Calculated properties

Calculations on a two-dimensional crystal of MoSSe (+2% biaxial strain in its plane) with r2SCAN (remark: doubtful) yield an ionisation energy of 5.3 eV.